Simulation summary

According to DFT (LDA), the (110) surface of TiRuFeGe (space group F-43m) (4.2 Å film) (remark: doubtful: it includes the strain energy of another functional's geometry) has a γ$_{surf}$ of 2.51 J m⁻².

At the DFT-PBEsol level, the tetragonal TiCo$_{8}$(110) surface (space group I4/mmm) (10.5 Å thin film) shows a work function φ of 4.68 eV.

At the rMS-RPBEl level, TiSb2P2 (space group Amm2) (remark: doubtful: the cell and its end members may not have kept one structure) shows an alloy formation enthalpy from the Cmmm parent compounds TiP$_{4}$ and TiSb$_{4}$ of 35.37 meV per atom.

At the SevenNet-l3i5 (machine-learned potential) level, a neutral N vacancy (site 1 of 2) in Ga6N2P3As (space group P3m1) (36-atom cell, from the pure elements) shows a defect formation enthalpy ΔH$_{f}$ of 0.81 eV.

At the DFT-PBEsol level, a neutral vacant Al site (site 3 of 3) in trigonal GaAlAs$_{2}$ (space group P3m1) (36-atom cell, chemical potentials of the pure elements) (remark: doubtful) shows a defect formation enthalpy ΔH$_{f}$ of 3.73 eV.

At the DFT-HSE06 level, the orthorhombic LaYNi$_{2}$Ge$_{4}$(110) surface (space group Amm2) (7.4 Å thin film) shows a work function φ of 3.78 eV.

At the DFT (LDA) level, a thin (0001)-oriented layer of V$_{2}$Ru (t$_{film}$ ≈ 13 Å, surface ∥ parent {111}_cubic) shows a calculated E$_{gap}$ of 0.00 eV.

At the HSEsol+SOC level, the monoclinic Pt$_{2}$GeSi$_{2}$(010) surface (space group P2$_{1}$/m) (5.4 Å thin film) shows a density of states N(E) averaged over approximately E$_{F}$ ± 0.2 eV of 0.253 states/eV per atom.

At the DFT-r2SCAN level, the (100) surface of Cs2ReFBr5 (space group I4mm) (11.2 Å film) (remark: not the ground state) shows a net spin moment of 0.33 μ_B/atom.

According to SG4, a neutral vacant In site (site 2 of 4) in trigonal In$_{4}$N$_{3}$P (space group P3m1) (32-atom simulation cell) has a density of states N(E) averaged over approximately E$_{F}$ ± 0.4 eV of 0.248 states/eV per atom.

According to DFT (LDA), a substitutional As impurity at the Te site in antiperovskite Na$_{3}$TeH (on 1 of 8 sublattice sites) has a total spin moment per cell of 1 μ_B and a maximum site-projected spin moment of 0.759 μ_B.

At the DFT-r2SCAN level, the trigonal IrPd$_{2}$Te$_{6}$(10-10) surface (space group P-31m) (12.3 Å thin film) shows a mean distance to the closest neighbouring atom of 2.623 Å, a vertical distance between the film's topmost and bottommost nuclei of 9.649 Å and a closest atom–atom distance of 2.601 Å.

At the r²SCAN+SOC level, the monoclinic Ba$_{3}$Pd$_{7}$In$_{2}$(100) surface (space group C2/m) (9.4 Å thin film) shows a density of states N(E) averaged over approximately E$_{F}$ ± 0.2 eV of 0.454 states/eV per atom.

According to HSEsol, a substitutional Si impurity at the Sb site in tetragonal In$_{4}$P$_{2}$AsSb (space group P-4m2) (on 1 of 4 sublattice sites) (remark: doubtful) has a total spin moment per cell of 0.999 μ_B and a maximum site-projected spin moment of 0.153 μ_B.

According to DFT-PBEsol, a substitutional Sb impurity at the Ge site in triclinic LaAu$_{3}$Ge (space group P1) (on 1 of 7 sublattice sites) has a lattice parameter a of 4.924 Å, a b-axis length of 4.932 Å, a cell length c of 5.309 Å, an avg. dopant–NN distance (5 neighbors) of 2.773 Å and a change in cell volume per atom of 1.071 %.

At the PET-MAD-S 1.6 (machine-learned potential) level, a neutral vacant Ti site in tetragonal ScZrTi$_{2}$P$_{2}$ (space group I4mm) (30-atom cell, chemical potentials of the pure elements) shows a defect formation enthalpy ΔH$_{f}$ of 1.52 eV.